Computed values

Hg substituting for In in alpha′-Ag3In (Pm-3m) (1 in 8) was studied in BEEF-vdW (remark: doubtful), where its density of states within about 0.4 eV of the Fermi level equals 0.344 states/eV per atom.

Within HSEsol, Hf2ZrS4Se2 (C2) (remark: doubtful) is found to have a mean electron effective mass of 0.56 electron masses.

Within DFT-PBEsol, a neutral missing Mn atom in orthorhombic Mn$_{2}$CrC (Cmcm) (24 atoms per supercell) is found to have a density of states within about 0.4 eV of the Fermi level of 0.981 states/eV per atom.

Within r2SCAN+rVV10, a P atom occupying a S lattice site (site 6 of 10) in trigonal Sn$_{2}$Ti$_{2}$ZrS$_{10}$ (P3m1) (1 of 30 replaced) (remark: doubtful) is found to have a net spin moment of the cell of 0.990 μB and a largest spin moment on one atom of 0.285 μB.